Computed values

Crystal  Symmetry  System  Functional  Remark  Result
Cu2O  Pn-3m  Mn on Cu's site, with the pure elements as reservoirs  HSE06  a hybrid suits this metal reservoir poorly; not checked against measurements  formation energy ΔEf with the Fermi level at the center of the bandgap -1.18 eV; favoured charge state with the Fermi energy at the middle of the band gap 1 e; E_f(q = +1, EF = E_VBM) -2.20 eV; E_f(q = 0, EF = E_VBM) -0.84 eV
Si(100)-(2×1), with one OH and one H on each dimer, and every OH on the same side of the row  -  band of the antisymmetric Mo-O stretch of O bonded to Mo (one mode per cell) at the reacting site after the step O-H* + MoO2Cl2 → O-MoO2Cl* + HCl, 1.2 nm² cell  PBEsol  not checked against measurements; the product may have lower forms; rough, from few k-points  total in-plane IR intensity per cell (both components added) 110 km/mol
Si₃Ge (space group P-4m2) in which Sb replaces 2.08% of the Si atoms (7.5×10²⁰ cm⁻³)  -  ordered alloy, periodic array of neutral dopants, site beside 2 Si and 2 Ge, at the undoped r2SCAN lattice, site symmetry mm2, no spin-orbit coupling  r2SCAN  not checked against measurements; another form is close in energy, and other methods may prefer it  free-electron-to-donor ratio n/ND 1
gaseous AlMe2(SiCl3)  -  name: dimethyl(trichlorosilyl)aluminium  B2GP-PLYP-D3(BJ)//ωB97X-D3(BJ)  not checked against measurements  first vertical ionization energy 9.41 eV; ionization energy (adiabatic, cation rearranged) 8.33 eV; EA_vert 0.37 eV; adiabatic electron affinity 1.06 eV; negative-ion vertical detachment energy 1.89 eV
amorphous SiOCN with 11% H (modelled as Si40O40N18C10H14)  -  one CO molecule  transition-state theory on rev-vdW-DF2 on r2SCAN+rVV10 geometries  not checked against measurements; the glass is a bond-switching model; for the intact gas, which may also react with the glass; uncertain by an order of magnitude or more; a real film may be far more permeable; in some cells the barrier is only a lower bound for its path  log10 permeability in mol/(m s Pa) at 25 °C (dilute-gas limit, median of 5 cells) -30.4; log10 permeability in mol/(m s Pa) at 200 °C (dilute-gas limit, median of 5 cells) -24.7; log10 permeability in mol/(m s Pa) at 400 °C (dilute-gas limit, median of 5 cells) -21.8
alpha-Al2O3  R-3c  Ru on Al's site, charge -1, no free-carrier scattering, averaged over directions  r2SCAN + T-matrix and Boltzmann transport  this method missed its lab check on dopants that give free carriers; the defect's scattering is probably a little low  defect density required to reduce the lattice thermal conductivity by 10% at 300 K 2.6e+19 cm^-3; defect density required to reduce the lattice thermal conductivity by 50% at 300 K 4.5e+20 cm^-3
Ru (0001), bare  -  reaction HfCp(NMe2)3 → C11H22HfN3* + H* (by C-H scission; HfCp(NMe2)3 = (cyclopentadienyl)tris(dimethylamido)hafnium) at a full inhibitor layer of iodoethane (bound by EtI → C2H4* + I* + ½ H2; 2.5 per nm²), less one molecule per cell,, cell footprint 1.57 nm², gas pressure set to 10 Pa  transition-state theory on optB88-vdW//r2SCAN+rVV10  not checked against measurements; assumes that the H is carried off; with estimated vibrations  log10 of the net rate per site in s⁻¹ at 150 °C, ignoring competing reactions 2.6; log10 of the net rate per site in s⁻¹ at 250 °C, ignoring competing reactions 3.0; log10 of the net rate per site in s⁻¹ at 350 °C, ignoring competing reactions 1.5
reaction WHCp2* → WH(Cp)* + (Cp)* on W(110)  -  -  harmonic transition-state theory on RPBE//rev-vdW-DF2  -  base-10 logarithm of the forward reaction rate constant in s⁻¹ at 200 °C 11.2; base-10 logarithm of the forward reaction rate constant in s⁻¹ at 300 °C 11.4; base-10 logarithm of the forward reaction rate constant in s⁻¹ at 400 °C 11.6; lg(k_rev/s⁻¹) at 300 °C, site-normalised, unit coverages 7.2